Computed values

According to r²SCAN shifted to the HSE06 gap, TlBi₂O₄Br (space group P4/mmm) has a n(E ⊥ c) at 589 nm of 2.51 and a nc(589 nm) of 2.40.
According to r²SCAN shifted to the HSE06 gap, SrAlCmO₄ (space group I4mm) has a n(E ⊥ c) at 589 nm of 2.00 and a nc(589 nm) of 2.02.